Crystal & Case & Functional & Remark & Electron energy at the ionization cross section maximum [eV] \\
\hline
gaseous SnMeCl3 & name: trichloro(methyl)tin & binary-encounter-Bethe (BEB) theory on G0W0 levels//ωB97X-D3(BJ) & not checked against measurements & 67 \\
gaseous Se(NH2)(NEtMe) & name: amido(ethylmethylamido)selenium & binary-encounter-Bethe (BEB) theory on G0W0 levels//ωB97X-D3(BJ) & not checked against measurements & 70 \\
gaseous Ga(SiH3)2 & name: bis(silyl)gallium & binary-encounter-Bethe (BEB) theory on G0W0 levels//ωB97X-D3(BJ) & not checked against measurements & 57 \\
gaseous AlMe2(GeH3) & name: (germyl)dimethylaluminium & binary-encounter-Bethe (BEB) theory on G0W0 levels//ωB97X-D3(BJ) & not checked against measurements & 60 \\
gaseous BuPO3H2 & name: butylphosphonic acid & binary-encounter-Bethe (BEB) theory on G0W0 levels//ωB97X-D3(BJ) & not checked against measurements & 82 \\
gaseous SH(NMe2) & name: (dimethylamido)hydridosulfur & binary-encounter-Bethe (BEB) theory on G0W0 levels//ωB97X-D3(BJ) & not checked against measurements & 70 \\
gaseous InMe2(iPr) & name: isopropyldimethylindium & binary-encounter-Bethe (BEB) theory on G0W0 levels//ωB97X-D3(BJ) & not checked against measurements & 72 \\
gaseous InBr2 & name: indium dibromide & binary-encounter-Bethe (BEB) theory on G0W0 levels//ωB97X-D3(BJ) & not checked against measurements & 62 \\
gaseous TeO2Cl2 & name: dichlorodioxotellurium & binary-encounter-Bethe (BEB) theory on G0W0 levels//ωB97X-D3(BJ) & not checked against measurements & 78 \\
gaseous SiCpH3 & name: (cyclopentadienyl)silane & binary-encounter-Bethe (BEB) theory on G0W0 levels//ωB97X-D3(BJ) & not checked against measurements & 68 \\
gaseous Ge(hmds) & name: (bis(trimethylsilyl)amido)germanium & binary-encounter-Bethe (BEB) theory on G0W0 levels//ωB97X-D3(BJ) & not checked against measurements & 66 \\
gaseous CF3Br & name: bromotrifluoromethane & binary-encounter-Bethe (BEB) theory on G0W0 levels//ωB97X-D3(BJ) & not checked against measurements & 94 \\
gaseous SbF4 & name: antimony tetrafluoride & binary-encounter-Bethe (BEB) theory on G0W0 levels//ωB97X-D3(BJ) & not checked against measurements & 108 \\
gaseous AlH2Ph & name: dihydrido(phenyl)aluminium & binary-encounter-Bethe (BEB) theory on G0W0 levels//ωB97X-D3(BJ) & not checked against measurements & 67 \\
gaseous SiMe3(OAc) & name: (acetato)trimethylsilane & binary-encounter-Bethe (BEB) theory on G0W0 levels//ωB97X-D3(BJ) & not checked against measurements & 77 \\
gaseous SnCl2(AsH3) & name: (arsine)dichlorotin & binary-encounter-Bethe (BEB) theory on G0W0 levels//ωB97X-D3(BJ) & not checked against measurements & 59 \\
gaseous Si(CH2SiMe3)(OMe)3 & name: trimethoxy(trimethylsilylmethyl)silane & binary-encounter-Bethe (BEB) theory on G0W0 levels//ωB97X-D3(BJ) & not checked against measurements & 75 \\
gaseous GaFI2 & name: fluorodiiodogallium & binary-encounter-Bethe (BEB) theory on G0W0 levels//ωB97X-D3(BJ) & not checked against measurements & 65 \\
gaseous GaMe(tBu) & name: (tert-butyl)(methyl)gallium & binary-encounter-Bethe (BEB) theory on G0W0 levels//ωB97X-D3(BJ) & not checked against measurements & 70 \\
gaseous PHMe & name: hydrido(methyl)phosphorus & binary-encounter-Bethe (BEB) theory on G0W0 levels//ωB97X-D3(BJ) & not checked against measurements & 62 \\
gaseous SiHF2I & name: difluoroiodosilane & binary-encounter-Bethe (BEB) theory on G0W0 levels//ωB97X-D3(BJ) & not checked against measurements & 74 \\
gaseous Hacnac & name: 4-methylamino-3-penten-2-one & binary-encounter-Bethe (BEB) theory on G0W0 levels//ωB97X-D3(BJ) & not checked against measurements & 76 \\
gaseous TeF & name: tellurium monofluoride & binary-encounter-Bethe (BEB) theory on G0W0 levels//ωB97X-D3(BJ) & not checked against measurements & 67 \\
gaseous AlMe2(CH2SiMe3) & name: dimethyl(trimethylsilylmethyl)aluminium & binary-encounter-Bethe (BEB) theory on G0W0 levels//ωB97X-D3(BJ) & not checked against measurements & 67 \\
gaseous Be(OH)2 & name: dihydroxoberyllium & binary-encounter-Bethe (BEB) theory on G0W0 levels//ωB97X-D3(BJ) & not checked against measurements & 88 \\
gaseous GeF4(NCMe) & name: (acetonitrile)tetrafluorogermanium & binary-encounter-Bethe (BEB) theory on Hartree-Fock orbitals with an ωB97M-V threshold & not checked against measurements; its ionization threshold is unsure & 104 \\
gaseous Te(NH2) & name: amidotellurium & binary-encounter-Bethe (BEB) theory on G0W0 levels//ωB97X-D3(BJ) & not checked against measurements & 56 \\
gaseous SiH2(SiMe3) & name: dihydrido(trimethylsilyl)silicon & binary-encounter-Bethe (BEB) theory on G0W0 levels//ωB97X-D3(BJ) & not checked against measurements & 63 \\
gaseous SeOBr & name: bromooxoselenium & binary-encounter-Bethe (BEB) theory on G0W0 levels//ωB97X-D3(BJ) & not checked against measurements & 70 \\
gaseous BBr3 & name: boron tribromide & binary-encounter-Bethe (BEB) theory on G0W0 levels//ωB97X-D3(BJ) & not checked against measurements & 62 \\
gaseous Al2Me6 & name: trimethylaluminium dimer & binary-encounter-Bethe (BEB) theory on G0W0 levels//ωB97X-D3(BJ) & not checked against measurements & 67 \\
gaseous SiMe(SH) & name: methyl(sulfanyl)silicon & binary-encounter-Bethe (BEB) theory on G0W0 levels//ωB97X-D3(BJ) & not checked against measurements & 60 \\